Computed values

crystal, space group, measured, method, result
Ca2ZnAs2, Ibam, -, PBE, formation energy -0.95 eV per atom
Gd8C8Br3, Pmm2, -, r²SCAN, volume 20.2 Å³ per atom
ferroelectric NaNO2, -, optical gap 3.14 eV (293 K), HSE06, theoretical band gap 4.52 eV
Sc2V3F15, P2/m, -, r2SCAN+U, formation energy -3.61 eV per atom
MnSbS, P21/c, -, PBE, net magnetic moment 0.00 μB per atom
Co2ZnSi, Fm-3m, -, r²SCAN, largest atomic moment 0.63 μB; magnetisation 0.00 T; size of the spin polarisation at Fermi level 0.0 %; lead of parallel spins over the best other order -30 meV per magnetic atom
Gd2Th5O13, P1, -, r²SCAN, rise of pressure for each kelvin at fixed volume and 300 K by r2SCAN 4.27 MPa/K
K2Fe4O7, P-31m, -, r2SCAN+U+rVV10, formation energy -1.78 eV per atom
Cu2CdGeTe4, I-42m, -, HSE06, theoretical band gap 0.68 eV
Cs2TlBiF6, P-3m1, -, r²SCAN, density 4.84 g/cm³; energy above competing phases 110 meV/atom; cohesive energy 3.62 eV/atom
Ta2VC2, R-3m, -, r2SCAN+rVV10, net magnetic moment 0.00 μB per atom
KBaMg3As3, Pmmn, -, HSE06, theoretical least direct gap 1.15 eV